Simulation summary

monoclinic CsH5K4 (C2/m), -1.5% biaxial strain in the (001) plane / MACE-MPA-0 (machine-learned potential) / strain energy 1.310 meV/atom / mean in-plane stress (negative in compression) -0.582 GPa
L12 Pd3Pt, -3% biaxial strain in the (001) plane, other dimensions held / EAM (force field) / strain energy 47.08 meV/atom / mean in-plane stress (negative in compression) -18.65 GPa